DFT results

## BeCd4Se5 [I-4, no. 82]
MS2 results
direction-averaged hole mass mh (harmonic mean): 0.288 m_e

## BeCd4SSe4 [Imm2, no. 44]
r²SCAN results
direction-averaged hole mass mh (harmonic mean): 0.302 m_e

## Ca6S5 [C2/m, no. 12]
r²SCAN results
remark: doubtful
direction-averaged hole mass mh (harmonic mean): 2.181 m_e

## Pb4Se4TeZn [I4/m, no. 87]
TM results
direction-averaged hole mass mh (harmonic mean): 0.409 m_e

## O3PtSr [P6322, no. 182]
r²SCAN results
direction-averaged hole mass mh (harmonic mean): 2.214 m_e
maximum zone-centre phonon frequency ω_max of the modelled cell: 631.1 cm^-1

## ScCdInO4 [R3m]
PBEsol results
direction-averaged hole mass mh (harmonic mean): 2.049 m_e
shear modulus (VRH average): 35.63 GPa
modulus of elasticity (Hill average): 98.92 GPa
elastic stiffness c11: 210.9 GPa
elastic stiffness c12: 140.4 GPa

## Mg3Zn2O5 [R-3m]
LMBJ results
direction-averaged hole mass mh (harmonic mean): 1.462 m_e

## FKO4SZn [C2/c, no. 15]
r²SCAN results
remark: doubtful
direction-averaged hole mass mh (harmonic mean): 3.335 m_e

## KNb2O6Rb [I4mm, no. 107]
r²SCAN results
remark: doubtful
direction-averaged hole mass mh (harmonic mean): 1.506 m_e

## Ba3Sc2S6 [I4/mmm]
r²SCAN-L results
direction-averaged hole mass mh (harmonic mean): 0.696 m_e

## Al4PAs3 [Pmm2]
r²SCAN results
remark: doubtful
direction-averaged hole mass mh (harmonic mean): 0.325 m_e

## As2LuO8Sc [I-4m2, no. 119]
r²SCAN results
remark: doubtful
direction-averaged hole mass mh (harmonic mean): 3.290 m_e

## Ga4GeSb2Te [I-42m]
r²SCAN+D3(BJ) results
direction-averaged hole mass mh (harmonic mean): 0.085 m_e

## H2ScBr5 [P1]
MGGAC results
remark: doubtful
direction-averaged hole mass mh (harmonic mean): 2.404 m_e

## AlPSe4 [I-4]
WC results
remark: doubtful
direction-averaged hole mass mh (harmonic mean): 0.807 m_e

## K2LiF3 [C2/c]
r²SCAN results
remark: doubtful
direction-averaged hole mass mh (harmonic mean): 2.603 m_e

## Al4NP3 [P3m1, no. 156]
r²SCAN+rVV10 results
direction-averaged hole mass mh (harmonic mean): 0.459 m_e

## CdCuGaS3 [Cm, no. 8]
HSE06 results
remark: doubtful
direction-averaged hole mass mh (harmonic mean): 0.469 m_e

## MgCd4Te2S3 [Cm]
LDA results
direction-averaged hole mass mh (harmonic mean): 0.237 m_e

## O6Pb3Si [R-3, no. 148]
TPSS results
remark: doubtful
direction-averaged hole mass mh (harmonic mean): 0.957 m_e

## NaS5Tl [Cm, no. 8]
r²SCAN results
remark: doubtful
direction-averaged hole mass mh (harmonic mean): 1.041 m_e

## Be4OSe3 [P-43m, no. 215]
AM05 results
direction-averaged hole mass mh (harmonic mean): 0.463 m_e
shear modulus (VRH average): 65.61 GPa
modulus of elasticity (Hill average): 160.1 GPa
elastic stiffness c11: 158.4 GPa
elastic stiffness c12: 63.80 GPa

## AsP3Pt2 [P21, no. 4]
LAK results
remark: doubtful
direction-averaged hole mass mh (harmonic mean): 0.226 m_e

## As4Ir4Se3Te [R3, no. 146]
r²SCAN results
direction-averaged hole mass mh (harmonic mean): 0.496 m_e
maximum zone-centre phonon frequency ω_max of the modelled cell: 274.0 cm^-1
enthalpy of mixing ΔH_mix from the P213 end members IrAsTe and IrAsSe: 21.50 meV atom⁻¹